Computed values

With r2SCAN-D4//ωB97X-D3(BJ), we obtain for the reaction CoCl2(g) + e⁻ → CoCl(g) + Cl⁻(g) (remark: not checked against measurements) a thermochemical threshold energy at 0 K of 0.77 eV.